DFT results

amorphous In-Zn mixed oxide with a molar In-to-Zn ratio of 1:1, Zn atom (neighbours O at 1.85, 1.87 and 1.97 Å; nearest metal Zn at 2.98 Å; 2.33 Å from the defect) at an O vacancy (charge +2; the missing O was bonded to 2 In and 2 Zn; nearest metals Zn at 2.3 Å, In at 2.5 Å, In at 2.7 Å, Zn at 3.1 Å and Zn at 3.2 Å) by r2SCAN ΔSCF (remark: not checked against measurements; a learned potential made the glass; without the cell's charged background, about 0.2 eV higher per unit of positive charge) -> ΔE_B(Zn 2p) with respect to the pristine-film Zn average 0.87 eV
amorphous InGaZnO_x (In/Ga/Zn molar ratio 3/1/2), Zn atom (neighbours O at 1.94, 1.96, 2.11 and 2.18 Å; H at 1.78 Å; nearest metal Ga at 3.00 Å; 1.77 Å from the defect) at an O vacancy holding one H (charge +1; as H on metal; the missing O was bonded to 2 In, 1 Ga and 1 Zn; nearest metals Zn at 1.8 Å, In at 2.0 Å, In at 2.1 Å, Ga at 2.8 Å and Ga at 3.5 Å) by LAK ΔSCF on r2SCAN geometries (remark: not checked against measurements; a learned potential made the glass; without the cell's charged background, about 0.2 eV higher per unit of positive charge) -> ΔE_B(Zn 2p) with respect to the pristine-film Zn average 0.01 eV
amorphous In-Zn mixed oxide with a molar In-to-Zn ratio of 1:5, metal with a share of the trapped electrons at an O vacancy holding one H (charge -1; with two electrons trapped on metals) by HSE06 ΔSCF on r2SCAN geometries (remark: not checked against measurements; a learned potential made the glass; without the cell's charged background, about 0.2 eV higher per unit of positive charge; most sites may ionize in a larger cell; most sites are probably less stable than at charge +1) -> mean shift in Zn 2p core-electron binding energy (ΔCEBE) across 6 sites where the atom is zinc, measured from that element's average in the defect-free film 0.15 eV, minimum Zn 2p core-level shift (CLS) across 6 Zn sites, referenced to the mean Zn binding energy in the defect-free film -0.29 eV, ΔBE(Zn 2p) relative to the Zn mean in the defect-free film (max of 6 Zn sites) 0.60 eV
amorphous InGaZnO_x (In/Ga/Zn molar ratio 1/3/2), Zn atom (neighbours O at 1.92, 1.97 and 2.31 Å; H at 1.57 Å; nearest metal Zn at 2.93 Å; 1.57 Å from the defect) at an O vacancy holding one H (charge -1; as H on metal; the missing O was bonded to 1 In, 1 Ga and 1 Zn; nearest metals Zn at 1.8 Å, In at 2.3 Å, Ga at 2.8 Å, Zn at 3.2 Å and Ga at 3.5 Å) by LAK ΔSCF on r2SCAN geometries (remark: not checked against measurements; a learned potential made the glass; metals trap two of the electrons, and in HSE06 such forms are almost never as stable as charge +1; includes a lasting rearrangement of the glass; without the cell's charged background, about 0.2 eV higher per unit of positive charge) -> ΔE_B(Zn 2p) with respect to the pristine-film Zn average 0.16 eV
amorphous InGaZnO_x (In/Ga/Zn molar ratio 2/1/3), Zn atom (neighbours O at 1.93, 1.93, 1.97 and 2.00 Å; nearest metal Zn at 2.82 Å; 3.79 Å from the defect) at interstitial H (charge +1; as a hydroxyl; nearest metals Zn at 2.3 Å, Zn at 2.4 Å, Ga at 2.5 Å, In at 2.9 Å and In at 2.9 Å) by LAK ΔSCF on r2SCAN geometries (remark: not checked against measurements; a learned potential made the glass; without the cell's charged background, about 0.2 eV higher per unit of positive charge) -> ΔE_B(Zn 2p) with respect to the pristine-film Zn average -0.02 eV
amorphous In-Zn oxide (In:Zn = 1:3), Zn atom (with a share of the trapped electrons; neighbours O at 2.01, 2.05 and 2.05 Å; nearest metal Zn at 2.45 Å; 4.82 Å from the defect) at interstitial H (charge -1; as a hydroxyl; nearest metals Zn at 2.3 Å, Zn at 2.5 Å, Zn at 2.6 Å, In at 2.7 Å and Zn at 3.0 Å) by LAK ΔSCF on r2SCAN geometries (remark: not checked against measurements; a learned potential made the glass; it may ionize in a larger cell; metals trap two of the electrons, and in HSE06 such forms are almost never as stable as charge +1; without the cell's charged background, about 0.2 eV higher per unit of positive charge) -> ΔE_B(Zn 2p) with respect to the pristine-film Zn average -0.57 eV
amorphous InGaZnO₄, Zn atom (neighbours O at 1.98, 2.00 and 2.01 Å; H at 1.65 Å; nearest metal Zn at 2.66 Å; 1.65 Å from the defect) at an O vacancy holding one H (charge +1; as H on metal; the missing O was bonded to 1 Ga and 3 Zn; nearest metals Zn at 1.8 Å, Zn at 1.9 Å, Zn at 2.6 Å, Ga at 3.0 Å and In at 3.4 Å) by r2SCAN ΔSCF (remark: not checked against measurements; a learned potential made the glass; without the cell's charged background, about 0.2 eV higher per unit of positive charge) -> ΔE_B(Zn 2p) with respect to the pristine-film Zn average 0.41 eV
α-aluminum oxide, Zn-F pair (Zn_{Al}–F_{O}), charge 0, atom: Zn with 5 O at 1.89 to 2.22 Å and 1 F at 2.36 Å, part of the defect by HSE06 ΔSCF on r2SCAN geometries (remark: such values missed their lab check, which had only other elements) -> Zn 2p binding energy minus that of zinc substituting for aluminum in charge state -1 0.75 eV